Simulation summary

Within HSE06, Fe₉Ti₃O₁₆ in P-1, No. 2 is found to have a max. abs. magnetic moment per Fe atom (within atomic spheres) of 3.80 Bohr magnetons. Ti3NTe in Cmcm was studied in HSE06, where its max. abs. magnetic moment per Ti atom (within atomic spheres) equals 0.18 Bohr magnetons. Within HSE06, Rb₂NiRh₃F₁₂ in R-3m, No. 166 is found to have a max. abs. magnetic moment per Ni atom (within atomic spheres) of 1.75 Bohr magnetons and a max. abs. magnetic moment per Rh atom (within atomic spheres) of 0.25 Bohr magnetons. Rb2KTiCl6 in Immm was studied in HSE06, where its max. abs. magnetic moment per Ti atom (within atomic spheres) equals 0.82 Bohr magnetons. AgTiSnS₄ in Imma, No. 74 was studied in HSE06, where its max. abs. magnetic moment per Ti atom (within atomic spheres) equals 0.60 Bohr magnetons. CoAuSnSe3 in Cmcm was studied in HSE06, where its max. abs. magnetic moment per Co atom (within atomic spheres) equals 0.95 Bohr magnetons. LiBiMnCl₆ in P-31c, No. 163 was studied in HSE06, where its max. abs. magnetic moment per Mn atom (within atomic spheres) equals 4.50 Bohr magnetons. Within HSE06, AgZrF₆ in P-1, No. 2 is found to have a max. abs. magnetic moment per Ag atom (within atomic spheres) of 0.68 Bohr magnetons. Cs₂NaCrF₆ in R-3m, No. 166 was studied in HSE06, where its max. abs. magnetic moment per Cr atom (within atomic spheres) equals 2.44 Bohr magnetons. Within HSE06, AgPbF₄ in I4/mcm, No. 140 is found to have a max. abs. magnetic moment per Ag atom (within atomic spheres) of 0.61 Bohr magnetons. Within HSE06, C2H2Cl2Cu2N3 in Pnna is found to have a max. abs. magnetic moment per Cu atom (within atomic spheres) of 0.68 Bohr magnetons. Within HSE06, Bi₃Mn₂O₇ in P2₁, No. 4 is found to have a max. abs. magnetic moment per Mn atom (within atomic spheres) of 4.09 Bohr magnetons. Ba4ScRe2O12 in R-3m was studied in HSE06, where its max. abs. magnetic moment per Re atom (within atomic spheres) equals 0.22 Bohr magnetons. LiLa₄NiO₈ in Cmmm, No. 65 was studied in HSE06, where its max. abs. magnetic moment per Ni atom (within atomic spheres) equals 0.84 Bohr magnetons. Within HSE06, Fr₂CrBr₄ in I4/mmm, No. 139 is found to have a max. abs. magnetic moment per Cr atom (within atomic spheres) of 3.60 Bohr magnetons. Within HSE06, K₂UI₄Br₂ in C2/m, No. 12 is found to have a max. abs. magnetic moment per U atom (within atomic spheres) of 1.95 Bohr magnetons. Li₂CdMoF₈ in C2/m, No. 12 was studied in HSE06, where its max. abs. magnetic moment per Mo atom (within atomic spheres) equals 1.08 Bohr magnetons. Within HSE06, CuMg2F6 in P42/mnm is found to have a max. abs. magnetic moment per Cu atom (within atomic spheres) of 0.85 Bohr magnetons. RbNi(CO₃)₂ in C2/c, No. 15 was studied in HSE06, where its max. abs. magnetic moment per Ni atom (within atomic spheres) equals 1.66 Bohr magnetons. BiHfIrO₆ in P-31c, No. 163 was studied in HSE06, where its max. abs. magnetic moment per Ir atom (within atomic spheres) equals 0.91 Bohr magnetons and its max. abs. magnetic moment per O atom (within atomic spheres) equals 0.14 Bohr magnetons. Within HSE06, Co₂P₃O₁₀ in C2/c, No. 15 is found to have a max. abs. magnetic moment per Co atom (within atomic spheres) of 2.84 Bohr magnetons. Within HSE06, Mn₃TiO₈ in P6₃mc, No. 186 is found to have a max. abs. magnetic moment per Mn atom (within atomic spheres) of 2.66 Bohr magnetons. C₆H₆CuN₈O₄ in P2₁/c, No. 14 was studied in HSE06, where its max. abs. magnetic moment per Cu atom (within atomic spheres) equals 0.73 Bohr magnetons. CaLaO₂(O₂) in Cm, No. 8 was studied in HSE06, where its max. abs. magnetic moment per O atom (within atomic spheres) equals 0.34 Bohr magnetons. Within HSE06, LaNiO₂(O₂) in P-1, No. 2 is found to have a max. abs. magnetic moment per Ni atom (within atomic spheres) of 0.88 Bohr magnetons. Within HSE06, MnNpF₆ in Fm-3m, No. 225 is found to have a max. abs. magnetic moment per Mn atom (within atomic spheres) of 4.27 Bohr magnetons and a max. abs. magnetic moment per Np atom (within atomic spheres) of 2.58 Bohr magnetons. Within HSE06, KCe2NbO6 in C2/m is found to have a max. abs. magnetic moment per Ce atom (within atomic spheres) of 0.94 Bohr magnetons. Sr₃ScCrO₆ in R-3c, No. 167 was studied in HSE06, where its max. abs. magnetic moment per Cr atom (within atomic spheres) equals 2.42 Bohr magnetons. CsTl₂UCl₆ in R3, No. 146 was studied in HSE06, where its max. abs. magnetic moment per U atom (within atomic spheres) equals 2.72 Bohr magnetons. Magnéli phase V₅O₉ in P-1, No. 2 was studied in HSE06, where its max. abs. magnetic moment per V atom (within atomic spheres) equals 1.46 Bohr magnetons. K₃Ca₂VF₉ in P-3m1, No. 164 was studied in HSE06, where its max. abs. magnetic moment per V atom (within atomic spheres) equals 2.27 Bohr magnetons. Cu₄O(SeO₃)₃ in P-1, No. 2 was studied in HSE06, where its max. abs. magnetic moment per Cu atom (within atomic spheres) equals 0.75 Bohr magnetons and its max. abs. magnetic moment per O atom (within atomic spheres) equals 0.17 Bohr magnetons.